{"formula": "Ga vacancy-H complex in the near-interface region of SiO2 on polar faces of GaN", "case": "3.3 Å into the GaN from interface 1, the Ga face, (0001), of GaN against SiO2", "xc": "TASK", "remark": "one site in one model; one charge is only metastable; a broken-symmetry spin state; the same calculation in HSE06 missed its lab check", "ε(+1/0) − E_VBM, GaN [eV]": -0.12}